Calculated properties

## WHfEuKO6 in #216, at 3 GPa
PBEsol results
mean atomic volume: 12.7 Å3/atom